| crystal | system | method | remark | vertical dissociation energy for removing a neutral chlorine atom at fixed geometry [eV] |
|---|---|---|---|---|
| (2×1)-reconstructed Si(100) surface with each dimer bearing one H and one OH, the latter always on the same side of the row, and then 3.4 × 10¹⁴ cm⁻² of Cl put in place of OH | recoil ejection of Cl from the surface, PKA: outermost Cl with 1 Cl–Si bond to the surface, direction: outward normal, cell: 1.18 nm², temperature: 0 K | HSE06 on r2SCAN geometries | the same calculation in r2SCAN missed its lab check on differences between elements' cohesive energies | 4.13 |